First-principles data

Calculations on zirconium silicon sulfide (P4/nmm) with DFT-PBEsol yield an elastic constant C44 of 90.29 GPa, a Poisson's ratio (Voigt–Reuss–Hill average) of 0.230, a longitudinal wave speed cL in a polycrystal of 7.184 km s⁻¹, a speed of sound (shear waves, polycrystal) of 4.255 km s⁻¹ and a Debye temperature from elastic wave velocities of 549.9 K.
With SevenNet-l3i5 (machine-learned potential), we obtain for LaAu2AgAl2 (P-3m1) an elastic constant C44 of 18.68 GPa, a Poisson's ratio (Voigt–Reuss–Hill average) of 0.382, a longitudinal wave speed cL in a polycrystal of 3.364 km s⁻¹, a speed of sound (shear waves, polycrystal) of 1.471 km s⁻¹ and a Debye temperature from elastic wave velocities of 179.8 K.
Calculations on Sc2PtPd (P4/mmm) with PET-OMat-S (machine-learned potential) yield an elastic constant C44 of 49.52 GPa, a Poisson's ratio (Voigt–Reuss–Hill average) of 0.353, a longitudinal wave speed cL in a polycrystal of 4.422 km s⁻¹, a speed of sound (shear waves, polycrystal) of 2.107 km s⁻¹ and a Debye temperature from elastic wave velocities of 268.4 K.
Calculations on BeZnSi2Bi4 (I-4) with N12 yield an elastic constant C44 of 32.57 GPa, a Poisson's ratio (Voigt–Reuss–Hill average) of 0.256, a longitudinal wave speed cL in a polycrystal of 3.337 km s⁻¹, a speed of sound (shear waves, polycrystal) of 1.911 km s⁻¹ and a Debye temperature from elastic wave velocities of 206.4 K.
With DFT-r2SCAN, we obtain for SrCaAuAs (F-43m) an elastic constant C44 of 18.10 GPa, a Poisson's ratio (Voigt–Reuss–Hill average) of 0.274, a longitudinal wave speed cL in a polycrystal of 3.671 km s⁻¹, a speed of sound (shear waves, polycrystal) of 2.048 km s⁻¹ and a Debye temperature from elastic wave velocities of 230.1 K.
Calculations on Al2CS (P-4m2) with PET-OMAD-S (machine-learned potential) yield an elastic constant C44 of 76.45 GPa, a Poisson's ratio (Voigt–Reuss–Hill average) of 0.266, a longitudinal wave speed cL in a polycrystal of 8.562 km s⁻¹, a speed of sound (shear waves, polycrystal) of 4.835 km s⁻¹ and a Debye temperature from elastic wave velocities of 646.8 K.
Calculations on MgTi2Ir (Fm-3m) with optPBE-vdW yield an elastic constant C44 of 44.30 GPa, a polarization-averaged intraband plasma energy of 2.848 eV, a ρ0λ averaged over transport directions of 14.42 10⁻¹⁶ Ω m², a Poisson's ratio (Voigt–Reuss–Hill average) of 0.387, a longitudinal wave speed cL in a polycrystal of 4.875 km s⁻¹ and a speed of sound (shear waves, polycrystal) of 2.094 km s⁻¹.
With PET-MAD-S 1.6 (machine-learned potential), we obtain for RbNa2BiBr6 (R3) an elastic constant C44 of 6.56 GPa, a Poisson's ratio (Voigt–Reuss–Hill average) of 0.340, a longitudinal wave speed cL in a polycrystal of 2.392 km s⁻¹, a speed of sound (shear waves, polycrystal) of 1.179 km s⁻¹ and a Debye temperature from elastic wave velocities of 120.9 K.
With DFT-PBEsol, we obtain for RuAgZn2 (Fm-3m) an elastic constant C44 of 97.34 GPa, a polarization-averaged intraband plasma energy of 4.856 eV, a ρ0λ averaged over transport directions of 14.70 10⁻¹⁶ Ω m², a Poisson's ratio (Voigt–Reuss–Hill average) of 0.331, a longitudinal wave speed cL in a polycrystal of 4.955 km s⁻¹ and a speed of sound (shear waves, polycrystal) of 2.489 km s⁻¹.
Calculations on Ti2AlRh (P4/mmm) with HSE12 yield an elastic constant C44 of 76.38 GPa.
Calculations on RbLi2Sb (Fm-3m) with DFT-PBEsol yield an elastic constant C44 of 2.98 GPa and a Poisson's ratio (Voigt–Reuss–Hill average) of 0.349.
With SevenNet-l3i5 (machine-learned potential), we obtain for CsK2BiF6 (R3) an elastic constant C44 of 11.38 GPa, a frequency of the highest optical mode at Γ in the computed cell of 422.2 1/cm, a Poisson's ratio (Voigt–Reuss–Hill average) of 0.303, a longitudinal wave speed cL in a polycrystal of 3.069 km s⁻¹, a speed of sound (shear waves, polycrystal) of 1.631 km s⁻¹ and a Debye temperature from elastic wave velocities of 193.1 K.
With PET-OMat-S (machine-learned potential), we obtain for SrAuAg (P-6m2) an elastic constant C44 of 18.61 GPa, a Poisson's ratio (Voigt–Reuss–Hill average) of 0.342, a longitudinal wave speed cL in a polycrystal of 2.792 km s⁻¹, a speed of sound (shear waves, polycrystal) of 1.368 km s⁻¹ and a Debye temperature from elastic wave velocities of 152.9 K.
Calculations on Ba3MgO4 (R-3c) with MACE-MPA-0 (machine-learned potential) yield an elastic constant C44 of 32.73 GPa, a frequency of the highest optical mode at Γ in the computed cell of 613.1 1/cm, a Poisson's ratio (Voigt–Reuss–Hill average) of 0.299, a longitudinal wave speed cL in a polycrystal of 4.500 km s⁻¹, a speed of sound (shear waves, polycrystal) of 2.409 km s⁻¹ and a Debye temperature from elastic wave velocities of 296.9 K.
With PET-OMat-S (machine-learned potential), we obtain for BaAuMg2Si (I4mm) an elastic constant C44 of 27.72 GPa, a Poisson's ratio (Voigt–Reuss–Hill average) of 0.280, a longitudinal wave speed cL in a polycrystal of 3.784 km s⁻¹, a speed of sound (shear waves, polycrystal) of 2.090 km s⁻¹ and a Debye temperature from elastic wave velocities of 237.4 K.
With HISS, we obtain for MgScZnNi (F-43m) an elastic constant C44 of 57.06 GPa, a Poisson's ratio (Voigt–Reuss–Hill average) of 0.288, a longitudinal wave speed cL in a polycrystal of 5.380 km s⁻¹, a speed of sound (shear waves, polycrystal) of 2.936 km s⁻¹ and a Debye temperature from elastic wave velocities of 385.3 K.
With DFT-PBEsol, we obtain for PtCu3 (Pm-3m) an elastic constant C44 of 97.48 GPa, a Poisson's ratio (Voigt–Reuss–Hill average) of 0.353, a longitudinal wave speed cL in a polycrystal of 4.687 km s⁻¹, a speed of sound (shear waves, polycrystal) of 2.233 km s⁻¹ and a Debye temperature from elastic wave velocities of 323.6 K.
Calculations on Mg4GeS5 (I4) with PET-MAD-S 1.6 (machine-learned potential) yield an elastic constant C44 of 45.06 GPa, a Poisson's ratio (Voigt–Reuss–Hill average) of 0.228, a longitudinal wave speed cL in a polycrystal of 6.810 km s⁻¹, a speed of sound (shear waves, polycrystal) of 4.042 km s⁻¹ and a Debye temperature from elastic wave velocities of 505.2 K.
With PET-OMat-S+D3(BJ) (machine-learned potential), we obtain for BeMgSn2P4 (I-42m) an elastic constant C44 of 51.20 GPa, a Poisson's ratio (Voigt–Reuss–Hill average) of 0.270, a longitudinal wave speed cL in a polycrystal of 5.618 km s⁻¹, a speed of sound (shear waves, polycrystal) of 3.154 km s⁻¹ and a Debye temperature from elastic wave velocities of 374.2 K.
Calculations on CdTlP3O6 (R3) with SevenNet-0 (machine-learned potential) yield an elastic constant C44 of 8.55 GPa, a Poisson's ratio (Voigt–Reuss–Hill average) of 0.351, a longitudinal wave speed cL in a polycrystal of 2.968 km s⁻¹, a speed of sound (shear waves, polycrystal) of 1.423 km s⁻¹ and a Debye temperature from elastic wave velocities of 181.4 K.
With DFT-PBEsol, we obtain for Cs2SCl6 (Fm-3m) an elastic constant C44 of 7.70 GPa, a Poisson's ratio (Voigt–Reuss–Hill average) of 0.266, a longitudinal wave speed cL in a polycrystal of 2.528 km s⁻¹, a speed of sound (shear waves, polycrystal) of 1.428 km s⁻¹ and a Debye temperature from elastic wave velocities of 153.7 K.
With SevenNet-0 (machine-learned potential), we obtain for Sc2SnO (R-3m) an elastic constant C44 of 48.81 GPa, a Poisson's ratio (Voigt–Reuss–Hill average) of 0.359, a longitudinal wave speed cL in a polycrystal of 5.747 km s⁻¹, a speed of sound (shear waves, polycrystal) of 2.698 km s⁻¹ and a Debye temperature from elastic wave velocities of 351.6 K.
With MACE-MPA-0+D3(BJ) (machine-learned potential), we obtain for Ca2ScBiO6 (R-3) an elastic constant C44 of 69.06 GPa, a Poisson's ratio (Voigt–Reuss–Hill average) of 0.293, a longitudinal wave speed cL in a polycrystal of 6.440 km s⁻¹, a speed of sound (shear waves, polycrystal) of 3.485 km s⁻¹ and a Debye temperature from elastic wave velocities of 487.2 K.
Calculations on CaZnGe (P4/nmm) with PET-MAD-S 1.6 (machine-learned potential) yield an elastic constant C44 of 39.60 GPa, a Poisson's ratio (Voigt–Reuss–Hill average) of 0.239, a longitudinal wave speed cL in a polycrystal of 4.675 km s⁻¹, a speed of sound (shear waves, polycrystal) of 2.738 km s⁻¹ and a Debye temperature from elastic wave velocities of 328.1 K.
With PET-MAD-S 1.6 (machine-learned potential), we obtain for Ba2AuCu2 (R-3m) an elastic constant C44 of 2.79 GPa, a Poisson's ratio (Voigt–Reuss–Hill average) of 0.355, a longitudinal wave speed cL in a polycrystal of 2.281 km s⁻¹, a speed of sound (shear waves, polycrystal) of 1.080 km s⁻¹ and a Debye temperature from elastic wave velocities of 112.4 K.
With SevenNet-l3i5 (machine-learned potential), we obtain for Ag2MnPbTe4 (I-42m) an elastic constant C44 of 9.69 GPa, a Poisson's ratio (Voigt–Reuss–Hill average) of 0.396, a longitudinal wave speed cL in a polycrystal of 2.652 km s⁻¹, a speed of sound (shear waves, polycrystal) of 1.100 km s⁻¹ and a Debye temperature from elastic wave velocities of 113.7 K.
Calculations on Y2In2GaN5 (R-3m) with MACE-MPA-0 (machine-learned potential) yield an elastic constant C44 of 61.15 GPa, a Poisson's ratio (Voigt–Reuss–Hill average) of 0.327, a longitudinal wave speed cL in a polycrystal of 5.763 km s⁻¹, a speed of sound (shear waves, polycrystal) of 2.921 km s⁻¹ and a Debye temperature from elastic wave velocities of 413.7 K.
Calculations on ZrNiSi2 (P4/nmm) with PET-OMAD-S (machine-learned potential) yield an elastic constant C44 of 122.8 GPa, a Poisson's ratio (Voigt–Reuss–Hill average) of 0.231, a longitudinal wave speed cL in a polycrystal of 6.671 km s⁻¹, a speed of sound (shear waves, polycrystal) of 3.945 km s⁻¹ and a Debye temperature from elastic wave velocities of 529.4 K.
Calculations on ordered Ba0.25Sr0.75Al2 (P3m1) with PET-OMat-S (machine-learned potential) yield an elastic constant C44 of 27.99 GPa, a Poisson's ratio (Voigt–Reuss–Hill average) of 0.198, a longitudinal wave speed cL in a polycrystal of 5.020 km s⁻¹, a speed of sound (shear waves, polycrystal) of 3.082 km s⁻¹ and a Debye temperature from elastic wave velocities of 348.8 K.
With SevenNet-l3i5 (machine-learned potential), we obtain for KCuF2 (R-3m) an elastic constant C44 of 2.67 GPa, a Poisson's ratio (Voigt–Reuss–Hill average) of 0.419, a longitudinal wave speed cL in a polycrystal of 3.152 km s⁻¹, a speed of sound (shear waves, polycrystal) of 1.176 km s⁻¹ and a Debye temperature from elastic wave velocities of 143.2 K.
Calculations on Zr6CSb (R-3) with MACE-MPA-0 (machine-learned potential) yield an elastic constant C44 of 35.78 GPa, a Poisson's ratio (Voigt–Reuss–Hill average) of 0.327, a longitudinal wave speed cL in a polycrystal of 4.868 km s⁻¹, a speed of sound (shear waves, polycrystal) of 2.470 km s⁻¹ and a Debye temperature from elastic wave velocities of 300.9 K.
With PET-MAD-S 1.6 (machine-learned potential), we obtain for Mg4ZrAg (P4/mmm) an elastic constant C44 of 58.23 GPa, a Poisson's ratio (Voigt–Reuss–Hill average) of 0.292, a longitudinal wave speed cL in a polycrystal of 4.619 km s⁻¹, a speed of sound (shear waves, polycrystal) of 2.505 km s⁻¹ and a Debye temperature from elastic wave velocities of 303.0 K.